Computed values

Compound; Space group; Case; Theory; Theoretical E_g [eV]
VCr₅Pd₂ intermetallic; P4̄m2; -; HSE06 hybrid DFT; 0.00
ilmenite-type sodium manganese trichloride; -; (101̄1) facet, 10.8 Å film; HSE03; 4.63
BaZn₂InSn intermetallic; P4/nmm; -; HSE06 hybrid DFT; 0.00
La₄YGa₅ intermetallic; P4/mmm; -; r2SCAN meta-GGA; 0.00